Q: What does DFT-r2SCAN give for a Ga atom (bonded to 4 O at 1.81 to 1.87 Å) in amorphous ternary oxide containing gallium and zinc in a mole ratio of 2 to 1 (no defects, quench #8) (remark: such values missed their lab check; a learned potential made the glass; the sign means little, as η is near 1)?
A: The quadrupole interaction constant C_Q of the ⁷¹Ga nucleus is 11.7 MHz and the electric field gradient asymmetry parameter is 0.93.

Task: estimate the DFT-r2SCAN result for a Ga atom (with a share of the trapped electrons; neighbours O at 1.87, 1.97 and 2.02 Å; nearest metal Ga at 2.54 Å; 1.38 Å from the defect) at an O vacancy holding one H (charge -1; as H on metal; the missing O was bonded to 2 Ga and 1 Zn; nearest metals Ga at 1.4 Å, Ga at 1.8 Å, Zn at 2.8 Å, Ga at 3.2 Å and Ga at 3.3 Å) in amorphous ternary oxide containing gallium and zinc in a mole ratio of 5 to 1 (remark: such values missed their lab check; a learned potential made the glass; metals trap two of the electrons).
Answer: quadrupole interaction constant C_Q of the ⁷¹Ga nucleus -25.1 MHz and electric field gradient asymmetry parameter 0.64

Task: estimate the HSE06 on r2SCAN geometries result for a Ga atom (bonded to 4 O at 1.78 to 1.89 Å) in amorphous Ga2O3 (defect-free, quenched sample 5) (remark: such values missed their lab check; a learned potential made the glass).
Answer: quadrupole interaction constant C_Q of the ⁷¹Ga nucleus -23.0 MHz